Computed values

PBEsol ΔSCF on r2SCAN geometries run on cubic Y2O3 (space group Ia-3), Ge on Y's site next to Si on Y's site, charge -2, on the Y site with 6 O at 2.25 to 2.33 Å, atom: O with 1 Si at 1.65 Å and 2 Y at 2.41 Å, 1.7 Å from the defect (remark: such values missed their lab check) finished: core-level O 1s binding-energy shift (relative to the perfect crystal) = -0.05 eV
r2SCAN ΔSCF run on amorphous indium gallium zinc oxide with an atomic ratio of In:Ga:Zn = 1:3:6, O atom (neighbours Ga at 1.82 Å (which has 4 O), Zn at 1.91 Å (4 O), In at 2.08 Å (4 O); 3.29 Å from the defect) at an O vacancy holding two H (charge 0; as two H on metals; the missing O was bonded to 4 Zn; nearest metals Zn at 1.8 Å, Zn at 2.1 Å, Zn at 2.4 Å, Zn at 2.8 Å and Ga at 3.4 Å) (remark: not checked against measurements; a learned potential made the glass) finished: core-level O 1s binding-energy shift (relative to its element's mean in the defect-free film) = 0.46 eV
HSE06 ΔSCF on r2SCAN geometries run on amorphous In-Ga-Zn oxide (In:Ga:Zn = 2:1:2), O atom (neighbours Ga at 1.88 Å (which has 4 O), Zn at 1.92 Å (3 O), In at 2.06 Å (4 O); 2.83 Å from the defect) at an O vacancy (charge +2; the missing O was bonded to 2 In and 1 Zn; nearest metals In at 2.2 Å, In at 2.3 Å, Zn at 2.5 Å, Zn at 2.9 Å and Ga at 3.5 Å) (remark: not checked against measurements; a learned potential made the glass; without the cell's charged background, about 0.2 eV higher per unit of positive charge) finished: core-level O 1s binding-energy shift (relative to its element's mean in the defect-free film) = 0.94 eV
PBEsol ΔSCF on r2SCAN geometries run on TiN(001)/HfO2(010)/TiN(001) heterostructure with HfO2 in the monoclinic phase, O atom (bonded to 1 Al at 1.84 Å and 2 Hf at 2.07 to 2.19 Å; bonded to the added Al; 2.2 Å into the monoclinic HfO2(010) from the electrode's outer plane) at Al on Ti's site (0.4 Å outside the electrode's outer plane) in a stack (remark: atoms' shifts narrowly missed their lab check; one small model of the interface; the stack has a lower, rebuilt form; the shift's zero is unsure by a few tenths of an eV) finished: core-level O 1s binding-energy shift (relative to the mean line 3 to 5.5 Å from the metal in the monoclinic HfO2(010) without the defect) = -0.60 eV, initial-state part of the O 1s shift (relative to the mean line 3 to 5.5 Å from the metal in the monoclinic HfO2(010) without the defect) = -0.69 eV, final-state (screening) part of the O 1s shift (relative to the mean line 3 to 5.5 Å from the metal in the monoclinic HfO2(010) without the defect) = 0.09 eV
LAK ΔSCF on r2SCAN geometries run on amorphous Ga2O3, O atom (neighbours Ga at 1.86 Å (which has 5 O), Ga at 1.88 Å (4 O), Ga at 2.01 Å (4 O); 2.1 Å from the defect) at an O vacancy (charge +2; the missing O was bonded to 3 Ga; nearest metals Ga at 1.9 Å, Ga at 2.2 Å, Ga at 2.9 Å, Ga at 3.0 Å and Ga at 3.2 Å) (remark: not checked against measurements; a learned potential made the glass; includes a lasting rearrangement of the glass; without the cell's charged background, about 0.2 eV higher per unit of positive charge) finished: core-level O 1s binding-energy shift (relative to its element's mean in the defect-free film) = 0.69 eV
HSE06 ΔSCF run on structural model 3 of SiO2 on (001)-oriented Si, O atom (bonded to 2 Si at 1.60 Å with an angle of 156°; 2.9 Å from the defect's centre; 4.6 Å into the amorphous SiO2 from the other interface) at an O dangling bond (backed by one Si) with F in place of the O (charge 0; 5.4 Å into the amorphous SiO2 from the interface) in a stack (remark: atoms' shifts narrowly missed their lab check; one small model of the interface) finished: core-level O 1s binding-energy shift (relative to the mean line inside the amorphous SiO2 without the defect) = -0.12 eV
PBEsol ΔSCF on r2SCAN+rVV10 geometries run on bare (-111) surface of monoclinic HfO2, O atom (bonded to C, and to Hf of the surface) of intact adsorbed acetone, surface coverage 0.76 nm⁻² (remark: not checked against measurements; a bond of the surface opens) finished: core-level O 1s binding-energy shift (relative to O bonded to C in gaseous acetone) = -1.90 eV
HSE06 ΔSCF on r2SCAN geometries run on amorphous indium gallium zinc oxide with an atomic ratio of In:Ga:Zn = 10:1:1, O atom (of a hydroxyl; neighbours Zn at 2.09 Å (which has 5 O), In at 2.20 Å (6 O), In at 2.29 Å (5 O); H at 0.969 Å; 0.97 Å from the defect) at interstitial H (charge -1; as a hydroxyl; nearest metals Zn at 2.5 Å, In at 2.6 Å, In at 2.8 Å, In at 2.9 Å and In at 3.3 Å) (remark: a learned potential made the glass; it may ionize in a larger cell; metals trap two of the electrons, and in HSE06 such forms are almost never as stable as charge +1; without the cell's charged background, about 0.2 eV higher per unit of positive charge) finished: core-level O 1s binding-energy shift (relative to its element's mean in the defect-free film) = 1.40 eV